{"formula": "a shorted capacitor of wurtzite Al0.67Sc0.33N (0001) between Al(111) electrodes", "case": "10 cation planes thick, ordered alloy with zigzag chains of the rarer cation, fcc Al strained to fit the film, abrupt single-domain model", "xc": "RPBE on r²SCAN+rVV10 geometries", "remark": "the same calculation in HSE06 missed its lab check; an electrode reconstructed", "conduction-band offset from the electrode Fermi level (P away from the interface) [eV]": 0.83, "Schottky barrier for electrons ΦBn (P toward the contact) [eV]": 0.98, "Schottky barrier for holes ΦBp (P away from the contact) [eV]": 2.17, "Φp (P pointing toward the interface) [eV]": 2.02}